We ran r2SCAN on TaAl (space group I41/amd) and found that its unit-cell parameter a is 3.931 Å, its c lattice constant is 8.623 Å, its calculated density is 10.37 g/cc, its ⟨d_NN⟩ is 2.779 Å and its minimum interatomic distance is 2.779 Å.
We ran r2SCAN on GaAl₃N₃P (space group Cm) and found that its unit-cell parameter a is 12.17 Å, its b is 3.308 Å and its c lattice constant is 5.737 Å.